Computed values

PBEsol (partly with r²SCAN force constants) + T-matrix and Boltzmann transport predicts that W on C's site in 4H-SiC [P63mc] (4H polytype, hexagonal (h) C site, neutral, W relaxed off the site, like an interstitial beside a vacancy, averaged over directions) (remark: the same calculation in r2SCAN missed its lab check; from a small supercell, whose images affect the defect strongly) has a n_defect for a 10% reduction in κ_L at 300 K of 5.8e+17 cm⁻³ and a n_defect for a 50% reduction in κ_L at 300 K of 1.5e+19 cm⁻³.